DFT results

Calculations on Zr₂N₂Te (P3̄m1) with r²SCAN+rVV10 yield a mass density of 6.75 g cm⁻³, an energy above the convex hull of competing phases of 6 meV per atom, a cohesive energy (E_coh) of 6.51 eV atom⁻¹ and a density of states at the Fermi energy of 0.11 per eV per atom.
With PBEsol+DMFT at 600 K with U = 8.2 eV and J = 0.93 eV, we obtain for La₃PdAlS₇ (P6₃) (u: 8.2, j: 0.93, double counting: following, bands: pbesol, kelvin: 600) a magnetic-ion PDOS normalized to the total DOS at the poorer DMFT gap edge (0 when the gap is absent or determined by a wide band) of 0.00 %.